{"formula": "SrSe2", "sg": "No. 58", "xc": "CAM-B3LYP", "calculated VBM–CBM gap [eV]": 5.39}
{"formula": "TaAl5", "sg": "No. 155", "xc": "LAK", "calculated VBM–CBM gap [eV]": 0.00}